DFT results

We ran a collision-limit estimate on ωB97M-V//PBE0-D3(BJ) on the gas-phase reaction Ba(dmamp)2 → Ba(dmamp) + dmamp (dmamp: 1-dimethylamino-2-methyl-2-propoxo) (remark: not checked against measurements) and found that its log10 of the upper limit to the high-pressure-limit rate constant (s⁻¹) at 200 °C is -27.0, its log10 of the upper limit to the high-pressure-limit rate constant (s⁻¹) at 300 °C is -18.5 and its log10 of the upper limit to the high-pressure-limit rate constant (s⁻¹) at 400 °C is -12.5.
We ran r2SCAN+rVV10 on a wurtzite AlN(0001) capacitor with short-circuited Mo(110) electrodes (8 cation planes thick, bcc Mo strained to fit the film, abrupt single-domain model, polarized from bottom to top, with one N moved from the film's outermost layer into the electrode at the bottom interface, one per 42 Å², neutral cell, planes counted from the interface that the polarization points away from) (remark: not checked against measurements) and found that its LDOS at E_F (cation plane 7) is 0.0048 per eV per cation and its LDOS at E_F (cation plane 8) is 0.027 per eV per cation.
When the reaction MoCl5 → MoCl4* + Cl* at a full inhibitor layer of benzenethiol (bound by PhSH → C6H5* + S* + ½ H2; 2.0 per nm²), less one molecule per cell, on bare Mo(110) surface (1.54 nm² supercell) is calculated with r2SCAN+rVV10 (remark: not checked against measurements; from a constrained structure, not a true saddle), the ΔE_TS (vs. separated reactants) is -6.88 eV.
We ran r2SCAN meta-GGA on a Ga atom (bonded to 4 O and 1 H; to 5 O without the defect; 1.93 Å from the defect) at an O vacancy holding one H (charge +1; as H on metal; the missing O was bonded to 3 Ga; nearest metals Ga at 1.8 Å, Ga at 2.0 Å, Ga at 2.9 Å, Ga at 3.0 Å and Ga at 3.4 Å) in glassy Ga₂O₃ (remark: not checked against measurements; a learned potential made the glass; without the cell's charged background, about 0.2 eV higher per unit of positive charge; with the core hole its sign may differ) and found that its Ga 1s BE shift (initial state only) vs. mean Ga BE of the defect-free film is 0.32 eV and its Ga 1s binding energy shift without final-state effects, relative to the same atom in the absence of the defect is 0.43 eV.
We ran PBEsol + Boltzmann transport with a constant mean free path on Al2 Hf6 Pt1 (#189) (structure optimized with r2SCAN) (remark: not checked against measurements) and found that its orbital magnetoresistance with the field perpendicular to the current (three-axis average, field × mean free path = 100 T nm) is 1.4 %, its orbital magnetoresistance with the field perpendicular to the current (three-axis average, field × mean free path = 1000 T nm) is 32 %, its orbital Δρ_∥/ρ_0 averaged over three axes at Bℓ = 100 T·nm is 0.85 % and its orbital Δρ_∥/ρ_0 averaged over three axes at Bℓ = 1000 T·nm is 17 %.
When the gas-phase dissociative ionization e⁻ + TaF5(PMe3) → TaF4(PMe3)⁺ + F + 2 e⁻ is calculated with PBE0-D3(BJ)//ωB97X-D3(BJ) (remark: not checked against measurements), the thermochemical threshold at 0 K is 12.04 eV.
When CH2CHCH adsorbed on Si-terminated PtSi(011) (axes b < a < c) is calculated with rev-vdW-DF2, the shortest adsorbate-to-substrate C–Si bond distance is 1.86 Å, the maximum C–H bond distance in the adsorbate is 1.11 Å and the longest C–C bond in the adsorbed species is 1.51 Å.
We ran r2SCAN+rVV10 on the ligand transfer F* + SiCl4 → Cl* + SiFCl3, which hands Cl to a top Hf atom (originally bonded to 5 F and 3 O) on fluorinated (1̄11) surface of monoclinic HfO₂ with 18.3 F atoms per nm² (1.31 nm² surface cell) (remark: this method missed its lab check on barriers; the starting site has a lower form; the surface is metastable, as it has a lower form) and found that its intrinsic barrier from the adsorbed state is 1.12 eV, its apparent activation barrier relative to the separated reactants is 0.66 eV and its activation energy of the reverse reaction, measured from the adsorbed products is 0.83 eV.